{"formula": "amorphous SiO2 with 4.1 OH per nm²", "case": "reaction C4H10O3P* + H2O → BuPO3H2 + OH* at a full inhibitor layer of butylphosphonic acid (bound by BuPO3H2 + OH* → PC4H10O3* + H2O; 3.4 per nm²), 1.45 nm² cell, gas at 10 Pa", "xc": "transition-state theory on optB88-vdW//r2SCAN+rVV10", "remark": "r2SCAN+rVV10 missed its lab check on layers' densities and losses; one patch of a glass that a learned potential made; the saddle covers only part of the step; the slab has a lower form; the top comes before the co-reactant splits", "activation energy for reaction out of the adsorbed state from the Arrhenius equation at 250 °C [eV]": 1.44, "log10 of the first-order rate constant for reaction of the adsorbed species, in s⁻¹, at 250 °C": -1.1, "log10 of the backward rate constant (s⁻¹) at 250 °C": 3.4, "log10 of the reaction probability per impingement at T = 250 °C": -9.2}
{"formula": "InGaZnO4", "sg": "P2/m", "case": "Ga-on-Zn antisite paired with Mg replacing Zn, ordered rows of gallium and zinc, defect charge +1", "xc": "DFT (r2SCAN)", "O Bader charge (one atom, 1.0 Å from the defect center) [e]": -1.38, "Ga Bader charge (one atom, 1.7 Å from the defect center) [e]": 1.93, "mean QTAIM charge q(O) of 2 atoms 2.5 Å from the centre of the defect [e]": -1.31, "mean QTAIM charge q(O) of 2 atoms 2.6 Å from the centre of the defect [e]": -1.35, "O Bader charge (one atom, 2.7 Å from the defect center) [e]": -1.34, "O Bader charge (one atom, 2.8 Å from the defect center) [e]": -1.30}
{"formula": "beta-Ga2O3", "sg": "C2/m", "case": "Nb on Ga's site, on the 4i site with 6 O neighbours at a mean 2.00 Å", "xc": "r2SCAN with HSE06 band edges", "remark": "a lower state may be missing; a further charge may be stable", "highest stable charge state [e]": 2, "lowest stable charge state [e]": 0.00}
{"formula": "CH3CHNCH3 adsorbed at the Si-terminated (011) face of MnP-structured RhSi, with axes b < a < c", "xc": "detailed balance with unit sticking on RPBE//rev-vdW-DF2", "remark": "the same calculation in rev-vdW-DF2 missed its lab check on binding energies", "lg(k_des/s⁻¹) at T = 200 °C": 11.3, "lg(k_des/s⁻¹) at T = 300 °C": 12.2, "lg(k_des/s⁻¹) at T = 400 °C": 12.9}
{"formula": "(10-10) surface of β-Si3N4 with NH2 and NH coverages of 4.5 and 4.5 nm⁻²", "case": "C atom (in C6H18HfN3; bonded to 3 H and N; one of 6 alike) of the adsorbed product of the step N-H* + Hf(NMe2)4 → N-Hf(NMe2)3* + HNMe2, adsorbed at an areal density of 0.76/nm²", "xc": "PBEsol ΔSCF on r2SCAN+rVV10 geometries", "remark": "its lab check passed, but had no case like this; the product may have lower forms", "EB(C 1s) (adsorbate-free surface E_vac = 0, calibrated to one experimental line) [eV]": 289.42}
{"formula": "cyclo[C(CHCH)CCHCHCHCH]* + O* → cyclo[C(CCH)CCHCHCHCH]* + OH* on Ru(10-15)", "xc": "harmonic transition-state theory on optB88-vdW//rev-vdW-DF2", "remark": "the same calculation in rev-vdW-DF2 missed its lab check on barriers", "log10 of the forward reaction rate per site in s⁻¹ at unit coverages and 200 °C": -0.8, "log10 of the forward reaction rate per site in s⁻¹ at unit coverages and 300 °C": 1.7, "log10 of the forward reaction rate per site in s⁻¹ at unit coverages and 400 °C": 3.4, "log10 of the reverse reaction rate per site in s⁻¹ at unit coverages and 300 °C": 1.2}
{"formula": "the reaction SiH2OC(CH3)(CHC(CH3)(O))* → acac* + SiH2* on Si-terminated CoSi2(111)", "case": "acac: acetylacetonate", "xc": "r2SCAN+rVV10//rev-vdW-DF2", "remark": "not checked against measurements", "ΔrE for separately adsorbed species [eV]": 0.44}
{"formula": "gaseous Ru(tBu-dad)", "case": "name: (1,4-di-tert-butyl-1,4-diazabutadiene)ruthenium", "xc": "binary-encounter-Bethe (BEB) theory on Hartree-Fock orbitals with an ωB97M-V threshold", "remark": "not checked against measurements; its ionization threshold is unsure; Hartree-Fock's electronic state may differ from DFT's; a ground state's spin is unsure", "peak electron-impact total ionization cross section (TICS) [Å²]": 35.9, "E(σ_max) for electron-impact ionization [eV]": 74}
{"formula": "Ruddlesden-Popper phase Sr5Ti4O13", "case": "(001) film at -2% biaxial strain, space group Ccce", "xc": "DFT (PBEsol)", "remark": "not checked against measurements", "lowest zone-centre optical mode frequency (44-atom cell, LO–TO splitting neglected) [1/cm]": 63, "frequency of the highest zone-center optical mode (44 atoms per cell, no LO/TO splitting) [1/cm]": 855}
{"formula": "cleavage of the Ta–O bond by aqueous H2PO4⁻ in the TaO(OH)2-OTaO(OH)2 cluster model of Ta2O5", "case": "pathway with the entering group first bound to the metal, at 1 M etchant with 3 more explicit waters", "xc": "PBE0-D3(BJ)/SMD//B3LYP-D4", "remark": "this method missed its lab check; in ωB97M-V/SMD it lies below a neighboring minimum, so is no barrier from that side; includes the metal's uptake of water; the metal may hold too few waters; forms with a further bridge, which can be much lower, were left out", "ΔG(TS3, Ta–O cleavage) vs. separated reactants at 25 °C [kJ/mol]": -35.6}
{"formula": "substrate-free HfO2 film with a thickness of 6 cation layers, cut parallel to the (001) plane of the polar Pca21 crystal", "case": "polar axis: c, cell area: 26 Å², HF uptake: 2 per face per cell, face labels: as-cut polarization", "xc": "HSE06 on r2SCAN+rVV10 geometries", "remark": "not checked against measurements; the film left that phase as it relaxed, and what it became depends on the search", "surface excess energy per unit area relative to the parent crystal and gaseous HF at 0 K, averaged over both sides [J/m2]": -1.057, "formation energy relative to monoclinic P21/c bulk and gas-phase HF at 0 K [meV per cation]": -215.7}
{"formula": "hydroxylated monoclinic ZrO2(-111), with 4.5 bridging OH per nm²", "case": "C atom (in C7H12NOZr; bonded to H, 2 C and Zr; one of 5 alike) of the adsorbed product of the step O-Zr(C5H5)(NMe2)2* + H2O → O-Zr(C5H5)(NMe2)(OH)* + HNMe2 (earlier: ZrCp(NMe2)3 binds at O-H and loses NMe2 as HNMe2), coverage 0.75 per nm²", "xc": "PBEsol ΔSCF on r2SCAN+rVV10 geometries", "remark": "its lab check passed, but had no case like this; the product may have lower forms", "EB(C 1s) (adsorbate-free surface E_vac = 0, calibrated to one experimental line) [eV]": 289.52}
{"formula": "gaseous YCl2(OiPr)⁻", "case": "doublet, anion of: dichloro(isopropoxo)yttrium", "xc": "ωB97X-D3(BJ)", "q_Hirshfeld(Y) [e]": 0.20, "Hirshfeld charge on each Cl atom [e]": -0.41, "Hirshfeld charge q(OiPr) [e]": -0.38, "Hirshfeld spin on Y": 0.94, "Hirshfeld ρs per Cl atom": 0.02, "Hirshfeld spin on the isopropoxo ligand": 0.03}
{"formula": "*CH3CHNCH3 → *CH3CNCH3 + *H on the Al/Rh-terminated RhAl(110) facet", "xc": "harmonic transition-state theory on RPBE//rev-vdW-DF2", "log10 of the forward rate constant in s⁻¹ at 200 °C": 12.1, "log10 of the forward rate constant in s⁻¹ at 300 °C": 12.3, "log10 of the forward rate constant in s⁻¹ at 400 °C": 12.5, "log10 of the reverse reaction rate per site in s⁻¹ at unit coverages and 300 °C": 6.1, "log10 γ at 300 °C, γ = reaction probability per gas-surface collision": -7.0}
{"formula": "B absorbed interstitially just under the Al-terminated Al3Ta(110) surface", "case": "most stable subsurface site within 2.15 Å of the surface, 1.4 B per nm²", "xc": "rev-vdW-DF2", "remark": "this method missed its lab check on pure metals", "reaction energy ΔE for BH3(g) → absorbed B + 3/2 H2(g) (ΔE < 0 exothermic) [eV]": -0.28, "E_rel with respect to B_ads [eV]": -0.85}
{"formula": "F_O in amorphous Ga-Zn oxide (Ga:Zn = 2:1)", "case": "3-fold O site, pre-defect distances 1.83/1.94 Å to Ga and 2.09 Å to Zn", "xc": "HSE06 (relaxed in HSE06)", "remark": "a learned potential made the glass; not checked against measurements; one site in one model", "(-/+) CTL below the CBM [eV]": -0.50}
{"formula": "one Cs atom on free-standing monolayer 1H-WS2 with two S vacancies, one in each face and as close as they can be", "case": "where it lands, in a periodic sheet of 79 atoms", "xc": "HSE06+rVV10 on r2SCAN+rVV10 geometries", "E_HOMO − E_vac (atom side) [eV]": -4.31, "LUMO energy relative to the vacuum level on the atom's side [eV]": -3.40}
{"formula": "CHCCH/Mo(321)", "xc": "rev-vdW-DF2", "net Bader charge of the adsorbate [e]": -1.52, "adsorption-induced work function change at a coverage of one adsorbate per 1.11 nm² [eV]": -0.07, "harmonic ν_max of the adsorbate [1/cm]": 3044}
{"formula": "amorphous In-Ga-Zn oxide (In:Ga:Zn = 1:1:2)", "case": "Zn atom (bonded to 4 O; 3.90 Å from the defect) at an O vacancy holding two H (charge +2; as one H on metal and a hydroxyl; the missing O was bonded to 1 In, 1 Ga and 2 Zn; nearest metals In at 2.0 Å, Zn at 2.2 Å, Zn at 2.4 Å, Ga at 2.6 Å and Zn at 3.5 Å)", "xc": "DFT (r2SCAN)", "remark": "such values missed their lab check; a learned potential made the glass; includes a lasting rearrangement of the glass", "nuclear quadrupole coupling constant C_Q of ⁶⁷Zn [MHz]": 11.1, "EFG tensor asymmetry": 0.88}
{"formula": "a-Al2O3 (7.2 OH/nm²)", "case": "reaction O-H* + MoO2Cl2 → O-MoO2Cl* + HCl at a full inhibitor layer of pivalic acid (bound by tBuCOOH + OH* → C5H9O2* + H2O; 3.6 per nm²), less one molecule per cell,, in-plane cell area 1.11 nm²", "xc": "ωB97M-V//r2SCAN+rVV10", "remark": "not checked against measurements; from a constrained structure, not a true saddle; one patch of a glass that a learned potential made; the slab has a lower form; the true top may be higher", "transition-state level, with the zero of energy at the separated reactants [eV]": 0.04, "activation barrier relative to the adsorbed state [eV]": 1.11}
{"formula": "additional H atom in a-MoN", "case": "in one cell, at the highest saddle of the easiest endless path, with nearby atoms N 1.63, Mo 1.76, Mo 1.95, Mo 2.18 Å away, without zero-point energy", "xc": "RPBE on rescaled r2SCAN geometries", "remark": "not checked against measurements; for H in metallic glasses such barriers are mostly above the measured ones; a learned potential made the glass", "activation energy for permeation per atom relative to H2 gas [eV]": 1.18, "diffusivity activation energy (Ea) [eV]": 1.33}
{"formula": "single In atom adsorbed on a suspended h-BN monolayer", "xc": "dielectric-dependent range-separated hybrid r2SCAN", "remark": "a further charge may be stable", "equilibrium charge state at midgap [e]": 0.00, "most positive stable charge state [e]": 1, "most negative stable charge state [e]": -1}
{"formula": "ZnO", "case": "N replacing O, charge 0, spin 1/2, about Cs symmetry, nucleus: O with 4 Zn at 1.97 to 1.99 Å, 3.16 Å from the atom with the most spin, mean of 2 alike", "xc": "PBEsol on HSE06 geometries", "remark": "its structure isn't quite that of the measured centre", "isotropic hyperfine interaction with the oxygen-17 nucleus [MHz]": -5.04, "b(¹⁷O) in A∥ = a + 2b [MHz]": -5.45, "¹⁷O quadrupolar coupling constant CQ [MHz]": -0.32, "integrated spin magnetization in the atom's Voronoi volume [electrons]": 0.032}
{"formula": "Ag", "sg": "Fm-3m", "case": "palladium replacing silver at the intrinsic stacking fault on the (111) plane", "xc": "r2SCAN (VASP)", "remark": "this method missed its lab check", "change in fault energy per 1% of sites, estimated for a dilute random solid solution [mJ/m²]": 1.0}
{"formula": "Ir(111) with Ag in a quarter of its top layer", "xc": "RPBE", "remark": "the added element's arrangement is assumed", "electron work function [eV]": 5.09}
{"formula": "H-passivated Si(001)-(2×1) with nonrebonded SB step edges", "case": "reaction SnCl4(g) + H* → SnCl3* + HCl(g) (exchange with a surface group; the two bonds swap partners) at a surface Si atom at a step's edge, in-plane supercell area 4.73 nm²", "xc": "transition-state theory on HSE06-D3(BJ)//r2SCAN+rVV10 with a ωB97M-V cluster correction", "remark": "not checked against measurements", "log10(k/s⁻¹) from the adsorbed state at 800 °C": 4.1, "log10(k/s⁻¹) from the adsorbed state at 1000 °C": 5.6}
{"formula": "planar layered-hexagonal AlN, constrained flat", "case": "pinned to the wurtzite polymorph's (0001) surface mesh, biaxial in-plane strain of +2%", "xc": "HSE06 on r2SCAN+rVV10 geometries", "remark": "not checked against measurements", "relative energy (wurtzite film = 0) [meV per formula unit]": 280.7}
{"formula": "CHC on RuAl(110) with mixed Al/Ru termination", "case": "slab cell with a surface area of 1.01 nm²", "xc": "rev-vdW-DF2", "remark": "not checked against measurements", "mean formation energy per adsorbate at 1.0 per nm², against CH4(g) and H2(g) [eV]": 2.27, "mean formation energy per adsorbate at 2.0 per nm², against CH4(g) and H2(g) [eV]": 2.21, "mean formation energy per adsorbate at 3.0 per nm², against CH4(g) and H2(g) [eV]": 2.24, "mean formation energy per adsorbate at 3.9 per nm², against CH4(g) and H2(g) [eV]": 2.22, "mean formation energy per adsorbate at 4.9 per nm², against CH4(g) and H2(g) [eV]": 2.42, "mean formation energy per adsorbate at 5.9 per nm², against CH4(g) and H2(g) [eV]": 2.53}
{"formula": "free pair of neutral ruthenium and iridium atoms", "case": "head-on approach along the lowest potential curve found, at the stated c.m. energy", "xc": "scalar-relativistic LDA", "remark": "not checked against measurements; lacks spin-orbit coupling, which matters here", "r_min at 1 eV [Å]": 1.648, "r_min at 3 eV [Å]": 1.608, "r_min at 10 eV [Å]": 1.513, "r_min at 30 eV [Å]": 1.369, "r_min at 100 eV [Å]": 1.163}
{"formula": "electron-induced dipolar dissociation of gaseous SnH2(NH2) into H⁻ and SnH(NH2)⁺", "xc": "ωB97M-V//ωB97X-D3(BJ)", "remark": "not checked against measurements", "thermochemical threshold Eth(0 K) [eV]": 9.21}
{"formula": "AlMe2Cl adsorbed on bare rutile GeO2(110)", "case": "coverage 0.93 per nm², reacted: split into AlCH3Cl (on O) and CH3 (on Ge), 1 Al-C bond opened", "xc": "r2SCAN+rVV10", "remark": "not checked against measurements; depends on the slab's thickness; counts from the monomer, though the vapour can be largely dimers; other products may be lower", "E_ads for reactive adsorption from the gas phase (negative if exothermic) [eV]": -3.75}
{"formula": "pristine TiN(100) against an amorphous SiO2 surface carrying 4.1 OH groups per nm²", "case": "initial uptake of tricarbonyl(cycloheptatriene)molybdenum after the inhibitor butanethiol (100 Pa; a layer with a one-molecule gap in each cell wherever it stays), 10 Pa precursor partial pressure", "xc": "transition-state theory on r2SCAN+rVV10 (no better than guessing on published processes)", "remark": "this method missed its lab check on sticking probabilities; first steps on ideal surfaces, not a film's selectivity; one patch of a glass that a learned potential made; the limits are for a further step that takes 1 s or no time; the slab has a lower form; this approach missed its lab check on selectivity; uptake on SiO2 may be too low; uptake on TiN(100) is rough", "lower limit of log10 of the uptake rate on TiN(100) over that on SiO2 at 250 °C": -24.4, "lower limit of log10 of the uptake rate on TiN(100) over that on SiO2 at 350 °C": -20.7, "upper limit of lg(R_TiN(100)/R_SiO2) at T = 250 °C": -21.6, "upper limit of lg(R_TiN(100)/R_SiO2) at T = 350 °C": -16.4}